Calculated properties

RPBE on rescaled r2SCAN geometries gives Si on one Ru site paired with Cl displaced from the center of a second, vacant Ru site in Ru (P6₃/mmc, hexagonal) (96-site supercell) (remark: the same calculation in r2SCAN missed its lab check on indium's pairs in Cu and Ag; may include binding to the vacancy beside Cl; the interaction reaches far, so further shells and periodic images may matter) a binding energy Eb in the most energetically favorable arrangement identified (positive values indicate attraction) of 0.292 eV.

RPBE on rescaled r2SCAN geometries gives Cu on one Al site paired with F displaced from the center of a second, vacant Al site in Al (Fm-3m, cubic) (108-site supercell, 4.51 Å apart, on lattice sites 4.88 Å apart, sharing 1 host neighbour, F beside 3 Al) (remark: the same calculation in r2SCAN missed its lab check on indium's pairs in Cu and Ag; may include binding to the vacancy beside F; may not be converged with the k-mesh) a pair binding energy (positive when binding is favorable) of 0.028 eV.

rev-vdW-DF2 on r2SCAN+rVV10 geometries predicts that single Zr atom on freestanding monolayer 1H-MoTe₂ with an O_Te substitutional defect in the upper face (remark: the same calculation in r2SCAN+rVV10 missed its lab check; at its deepest site the atom has taken the place of one Mo, which it pushed off) has an E_bind at the most favourable binding site, free-atom reference, positive when bound of 6.45 eV and an energy at the most stable site relative to an adatom on the pristine sheet of -4.06 eV.

rev-vdW-DF2 on r2SCAN+rVV10 geometries predicts that isolated Ta atom on defective free-standing ML 1T-SnS₂ (one V_S, upper S sublayer) (remark: the same calculation in r2SCAN+rVV10 missed its lab check; may not be converged; at its deepest site the atom has taken the place of one Sn, which it pushed off) has an E_bind at the most favourable binding site, free-atom reference, positive when bound of 9.49 eV and an energy at the most stable site relative to an adatom on the pristine sheet of -2.07 eV.

PBEsol on rescaled r2SCAN geometries predicts that the H-O pair (interstitial H and interstitial O) in RuAl (Pm-3m) (CsCl type structure, 108-site supercell, 3.12 Å apart, sharing no host neighbours, H beside 2 Ru and 2 Al, O beside 2 Al and 3 Ru) (remark: not checked against measurements) has a pair binding energy (positive when binding is favorable) of -0.093 eV.

RPBE on rev-vdW-DF2 geometries gives one strontium atom on an unsupported 1H-NbS₂ monolayer with a pair of sulfur vacancies stacked directly above one another in the two faces (remark: the same calculation in r2SCAN+rVV10 missed its lab check; a lower state that displaces an atom of the sheet isn't counted; a site away from the opening is lower) an E_bind at the most favourable binding site, free-atom reference, positive when bound of 4.08 eV and an energy at the most stable site relative to an adatom on the pristine sheet of 0.40 eV.

r2SCAN gives the Ru-F pair (Ru on Mo's site and F off-centre on a vacant Mo site) in Mo (Im-3m) (108-site supercell, 2.66 Å apart, on lattice sites 2.73 Å apart, sharing 1 host neighbour, F beside 4 Mo) (remark: this method missed its lab check on indium's pairs in Cu and Ag; may include binding to the vacancy beside F) a pair binding energy (positive when binding is favorable) of 0.368 eV.

r2SCAN predicts that Ru on one Ni site paired with O displaced from the center of a second, vacant Ni site in AlNi (Pm-3m, cubic) (CsCl type structure, 108-site supercell, 4.34 Å apart, on lattice sites 4.96 Å apart, sharing 1 host neighbour, O beside 4 Al and 1 Ni) (remark: not checked against measurements; may include binding to the vacancy beside O) has a pair binding energy (positive when binding is favorable) of 0.050 eV.

RPBE on rescaled r2SCAN geometries predicts that the substitutional-interstitial Ta-O pair (Ta on the Nb site) in Nb (Im-3m, cubic) (108-site supercell) (remark: not checked against measurements) has a binding energy Eb in the most energetically favorable arrangement identified (positive values indicate attraction) of 0.052 eV.

rev-vdW-DF2 on r2SCAN+rVV10 geometries gives single K atom on freestanding monolayer 1H-MoSe₂ with one Mo and three adjacent Se atoms removed from the upper face (remark: the same calculation in r2SCAN+rVV10 missed its lab check) an E_bind at the most favourable binding site, free-atom reference, positive when bound of 2.45 eV, an energy at the penetration transition state, referenced to the free atom of 0.11 eV, an energy at the most stable site relative to an adatom on the pristine sheet of -1.18 eV and a transition-state energy for passing through the sheet, relative to an adatom on the pristine sheet of 1.38 eV.

rev-vdW-DF2 on r2SCAN+rVV10 geometries gives lone Mg atom on a substrate-free pristine GaSe single layer (remark: the same calculation in r2SCAN+rVV10 missed its lab check; a lower state that displaces an atom of the sheet isn't counted) an E_bind at the most favourable binding site, free-atom reference, positive when bound of 0.19 eV.

r2SCAN predicts that the F-O pair (F off-centre on a vacant Si site and O off-centre on a vacant Ni site) in NiSi (Pnma, orthorhombic) (MnP type structure, 96-site supercell) (remark: not checked against measurements; may include binding to the vacancies beside the guests; the two sharing one site, which wasn't tried, may be lower; the interaction reaches far, so further shells and periodic images may matter) has a binding energy Eb in the most energetically favorable arrangement identified (positive values indicate attraction) of 0.995 eV.

RPBE on r2SCAN+rVV10 geometries gives one Ca atom on free-standing monolayer h-BN with a six-atom hole (one ring) (remark: the same calculation in r2SCAN+rVV10 missed its lab check) an E_bind at the most favourable binding site, free-atom reference, positive when bound of 5.35 eV and an energy at the most stable site relative to an adatom on the pristine sheet of -5.45 eV.

HSE06+rVV10 on r2SCAN+rVV10 geometries predicts that isolated Re atom on defective free-standing ML 1T-TiS₂ (one V_S, upper S sublayer) (remark: the same calculation in r2SCAN+rVV10 missed its lab check) has an E_bind at the most favourable binding site, free-atom reference, positive when bound of 5.16 eV, an energy at the penetration transition state, referenced to the free atom of -3.54 eV, an energy at the most stable site relative to an adatom on the pristine sheet of -0.87 eV and a transition-state energy for passing through the sheet, relative to an adatom on the pristine sheet of 0.75 eV.

RPBE on rescaled r2SCAN geometries gives the Co_Cu–F_Cu defect pair in Cu (Fm-3m, cubic) (108-site supercell, 2.09 Å apart, on lattice sites 2.53 Å apart, sharing 4 host neighbours) (remark: the same calculation in r2SCAN missed its lab check on indium's pairs in Cu and Ag) a pair binding energy (positive when binding is favorable) of 0.015 eV.

RPBE on rescaled r2SCAN geometries predicts that the substitutional-interstitial Si-O pair (Si on the Cu site) in Al₂Cu (I4/mcm, tetragonal) (θ phase structure, 96-site supercell, 3.09 Å apart, sharing 2 host neighbours, O beside 4 Al) (remark: not checked against measurements; the lone Si has another site of nearly the same energy) has a pair binding energy (positive when binding is favorable) of -0.004 eV.